DFT-r2SCAN predicts that intermetallic Sc$_{3}$CrMn$_{8}$ [P1, #1] has a magnetic moment of 0.00 μB per atom. r2SCAN+U predicts that MgNiO2 [P4/mmm] has a magnetic moment of 0.00 μB per atom.